Computed values

At the SevenNet-0 (machine-learned potential) level, O-site S (site 7 of 8) in CaLa3Ti4O12 [Pm] (1 out of 24) shows an energy of substitution of 3.73 eV.
At the vdW-DF2 level, a neutral Zn-on-Cr antisite in ZnCr2Te4 [Fd-3m] (pure-element reservoirs, 28-atom supercell) (remark: doubtful: it includes the strain energy of another functional's geometry) shows an energy of formation of 0.51 eV.
At the r2SCAN-L level, HfPd2P2 [P-3m1] shows a density of states within about 0.2 eV of the Fermi energy of 0.636 states/eV per atom.
According to HSE06+D3, Al5InGa2Te4Se4 [Pm] has an E_mix (ref. In3GaTe2Se2 and Al3GaTe2Se2, both R3m) of -0.080 meV atom⁻¹.
According to RS-DDH, Zn-site Te in ZnWO4 [P2/c] (1 out of 4) has a calculated largest E_g near the Fermi energy of 2.866 eV and a calculated E_LUMO − E_HOMO of 0.647 eV.
According to HSE06, O-site P in ilmenite-type LiNbO3 (1 out of 24) has a calculated E_LUMO − E_HOMO of 1.947 eV, a total spin moment m_s of the cell of 1 μ_B and a max. atomic spin moment m_s of 0.448 μ_B.
At the HSE06 level, a neutral Ge vacancy (next to 6 Zr) in HfZrCGe [P-6m2] (pure-element reservoirs, 32-atom supercell) (remark: doubtful: it includes the strain energy of another functional's geometry) shows an energy of formation of 2.33 eV.
At the r2SCAN level, SrTl2SnCl6 [R3] shows a calculated largest E_g near the Fermi energy of 3.659 eV and a calculated E_LUMO − E_HOMO of 3.659 eV.
According to PBEsol, Ta substituting for La in La2Sn2O7 [Fd-3m] (1 in 8) (remark: doubtful: the moment doesn't fit the electron count, so bands are partly filled on this k-mesh) has a calculated largest E_g near the Fermi energy of 2.571 eV and a calculated E_LUMO − E_HOMO of 0.000 eV. Experiment gives undoped La2Sn2O7 (pyrochlore, Fd-3m) a band gap of 4.3 eV.
According to r2SCAN+rVV10, MoRu2Ni2 (110) [I4mm] (7.4-Å-thick slab) has a surface energy of 3.09 J m⁻².
At the EAM (force field) level, FeCo4PtNi6 [Immm] shows a mean atomic volume of 11.2 Å3/atom.
According to r2SCAN+rVV10, Ti-site Mn in ReO3-type TiF3 (1 out of 8) (remark: doubtful: the run may have ended in a false, metastable or unconverged electronic or spin state) has a density of states within about 0.4 eV of the Fermi energy of 0.344 states/eV per atom and a spin polarization near E_F of 99.94 %.